NdScGe [I4/mmm]; r2SCAN; mean on site force constant (Nd): 89 N/m; mean on site force constant (Sc): 85 N/m; mean on site force constant (Ge): 88 N/m
B8 AlP; r2SCAN; mean on site force constant (Al): 106 N/m; mean on site force constant (P): 146 N/m
Mg₆CoO₈ [Fm3̄m]; r2SCAN+U; mean on site force constant (Mg): 189 N/m; mean on site force constant (Co): 556 N/m; mean on site force constant (O): 217 N/m
LaMnSbO₆ [P312]; r2SCAN+U; mean on site force constant (La): 143 N/m; mean on site force constant (Mn): 476 N/m; mean on site force constant (Sb): 597 N/m; mean on site force constant (O): 220 N/m
Cu₂CdGeTe₂Se₂ [C2]; r2SCAN+rVV10; mean on site force constant (Cu): 67 N/m; mean on site force constant (Cd): 80 N/m; mean on site force constant (Ge): 168 N/m; mean on site force constant (Te): 128 N/m; mean on site force constant (Se): 130 N/m
HoSF [P4/nmm]; r2SCAN; mean on site force constant (Ho): 160 N/m; mean on site force constant (S): 140 N/m; mean on site force constant (F): 94 N/m
artroeite (PbAl(OH)₂F₃); r2SCAN+rVV10; mean on site force constant (Pb): 111 N/m; mean on site force constant (Al): 369 N/m; mean on site force constant (O): 416 N/m; mean on site force constant (H): 260 N/m; mean on site force constant (F): 120 N/m
Fe₂Al₉ [P2₁/c]; r2SCAN; mean on site force constant (Fe): 219 N/m; mean on site force constant (Al): 113 N/m